Calculated properties

Q: What does r2SCAN+U give for SrCoP2O7 in P21/c?
A: The gap slope with pressure is -11.4 meV/GPa, the computed gap slope with log volume is 0.80 eV, the computed least direct gap slope with log volume is 0.80 eV, the log moment slope with log volume is 0.00 and the hydrostatic bulk modulus is 70.3 GPa.

Q: What does r²SCAN give for Li4TeO5 in P-1?
A: The gap slope with pressure is 44.3 meV/GPa, the computed gap slope with log volume is -3.59 eV, the computed least direct gap slope with log volume is -4.46 eV and the hydrostatic bulk modulus is 81.1 GPa.

Q: What does r2SCAN+U give for BaMnAlF7 in C2/c?
A: The gap slope with pressure is 18.0 meV/GPa, the computed gap slope with log volume is -1.32 eV, the computed least direct gap slope with log volume is -0.96 eV, the log moment slope with log volume is 0.02 and the hydrostatic bulk modulus is 73.7 GPa.

Q: What does r2SCAN+rVV10 give for C11H12AgBrN2 in P-1?
A: The gap slope with pressure is -148 meV/GPa, the computed gap slope with log volume is 1.94 eV, the computed least direct gap slope with log volume is 1.93 eV and the hydrostatic bulk modulus is 13.1 GPa.

Task: estimate the r2SCAN+U result for Li4CrPaO6 in C2.
Answer: gap slope with pressure 9.9 meV/GPa, computed gap slope with log volume -0.90 eV, computed least direct gap slope with log volume -0.59 eV, log moment slope with log volume 0.05 and hydrostatic bulk modulus 90.8 GPa

Task: estimate the r²SCAN result for ilmenite silver antimonate.
Answer: gap slope with pressure -10.4 meV/GPa, computed gap slope with log volume 1.03 eV, computed least direct gap slope with log volume 0.93 eV and hydrostatic bulk modulus 98.8 GPa

Task: estimate the r2SCAN+rVV10 result for C14H11O4Rb in C2/c.
Answer: gap slope with pressure -213 meV/GPa, computed gap slope with log volume 2.68 eV, computed least direct gap slope with log volume 1.88 eV and hydrostatic bulk modulus 12.6 GPa

Q: What does r2SCAN+rVV10 give for YAsS4 in P-1?
A: The gap slope with pressure is -131 meV/GPa, the computed gap slope with log volume is 2.45 eV, the computed least direct gap slope with log volume is 2.43 eV and the hydrostatic bulk modulus is 18.8 GPa.

Q: What does r²SCAN give for Y2CSe in R-3m?
A: The gap slope with pressure is -26.3 meV/GPa, the computed gap slope with log volume is 2.71 eV, the computed least direct gap slope with log volume is 2.68 eV and the hydrostatic bulk modulus is 103 GPa.

Q: What does r²SCAN give for Y2HfS5 in Pnma?
A: The gap slope with pressure is -17.3 meV/GPa, the computed gap slope with log volume is 1.57 eV, the computed least direct gap slope with log volume is 1.57 eV and the hydrostatic bulk modulus is 91.1 GPa.

Q: What does r²SCAN give for Ag3Fe(CN)6 in P-31m?
A: The gap slope with pressure is -85.3 meV/GPa, the computed gap slope with log volume is 0.71 eV, the computed least direct gap slope with log volume is 1.49 eV, the log moment slope with log volume is -0.01 and the hydrostatic bulk modulus is 8.3 GPa.

Q: What does r2SCAN+rVV10 give for SrYCuTe3 in P21/m?
A: The gap slope with pressure is -28.1 meV/GPa, the computed gap slope with log volume is 1.15 eV, the computed least direct gap slope with log volume is 1.15 eV and the hydrostatic bulk modulus is 40.9 GPa.

Task: estimate the r2SCAN+rVV10 result for C18H42O2OsP2 in P-1.
Answer: gap slope with pressure -15.6 meV/GPa, computed gap slope with log volume 0.18 eV, computed least direct gap slope with log volume 0.17 eV and hydrostatic bulk modulus 11.5 GPa

Q: What does r2SCAN+rVV10 give for SrAg2GeS4 in Pmn21?
A: The gap slope with pressure is 27.7 meV/GPa, the computed gap slope with log volume is -1.13 eV, the computed least direct gap slope with log volume is -2.75 eV and the hydrostatic bulk modulus is 40.9 GPa.

Task: estimate the r2SCAN+U result for Na2MgMnO4 in P2/m.
Answer: gap slope with pressure 26.2 meV/GPa, computed gap slope with log volume -3.20 eV, computed least direct gap slope with log volume -3.86 eV, log moment slope with log volume 0.42 and hydrostatic bulk modulus 122 GPa

Q: What does r²SCAN give for RhAsP in P21/c?
A: The gap slope with pressure is 11.8 meV/GPa, the computed gap slope with log volume is -1.92 eV, the computed least direct gap slope with log volume is -2.67 eV and the hydrostatic bulk modulus is 162 GPa.

Q: What does r²SCAN give for Cu2CdGeSeS3 in Cm?
A: The gap slope with pressure is 54.1 meV/GPa, the computed gap slope with log volume is -3.99 eV, the computed least direct gap slope with log volume is -3.99 eV and the hydrostatic bulk modulus is 73.6 GPa.

Q: What does r²SCAN give for Cs2CaH4 in I4/mmm?
A: The gap slope with pressure is -40.9 meV/GPa, the computed gap slope with log volume is 0.67 eV, the computed least direct gap slope with log volume is 0.56 eV and the hydrostatic bulk modulus is 16.4 GPa.

Q: What does r²SCAN give for BiMg2AlO6 in R3?
A: The gap slope with pressure is 34.9 meV/GPa, the computed gap slope with log volume is -5.99 eV, the computed least direct gap slope with log volume is -6.13 eV and the hydrostatic bulk modulus is 172 GPa.

Q: What does r2SCAN+rVV10 give for InGa3Sb4 in P-43m?
A: The gap slope with pressure is 103 meV/GPa, the computed gap slope with log volume is -5.44 eV, the computed least direct gap slope with log volume is -5.44 eV and the hydrostatic bulk modulus is 52.8 GPa.

Q: What does r²SCAN give for CuZrTiO5 in P212121?
A: The gap slope with pressure is 0.2 meV/GPa, the computed gap slope with log volume is -0.03 eV, the computed least direct gap slope with log volume is -0.45 eV, the log moment slope with log volume is 0.07 and the hydrostatic bulk modulus is 154 GPa.

Task: estimate the r2SCAN+rVV10 result for C12H28Br12Cu6N4Pb in R-3.
Answer: gap slope with pressure 26.3 meV/GPa, computed gap slope with log volume -0.61 eV, computed least direct gap slope with log volume -0.73 eV and hydrostatic bulk modulus 23.1 GPa

Q: What does r2SCAN+rVV10 give for FeTiTe3 in P21/m?
A: The gap slope with pressure is -76.4 meV/GPa, the computed gap slope with log volume is 1.81 eV, the computed least direct gap slope with log volume is 1.57 eV, the log moment slope with log volume is 0.39 and the hydrostatic bulk modulus is 23.7 GPa.

Task: estimate the r2SCAN+rVV10 result for Tl2SiSeS2 in P-1.
Answer: gap slope with pressure -146 meV/GPa, computed gap slope with log volume 3.10 eV, computed least direct gap slope with log volume 3.58 eV and hydrostatic bulk modulus 21.2 GPa